We ran optB88-vdW//rev-vdW-DF2 on the reaction Ru(C2H5)Cp(CO)2* → RuCp(CO)2* + C2H5* on Ru(10-15) (remark: this method puts whole depositions too far uphill) and found that its ΔE of reaction with adsorbates at infinite separation is -1.67 eV.
We ran RPBE//rev-vdW-DF2 on the reaction AlF2* → AlF* + F* on Mo(110) (remark: this method puts whole depositions too far uphill) and found that its ΔE of reaction with adsorbates at infinite separation is 0.23 eV.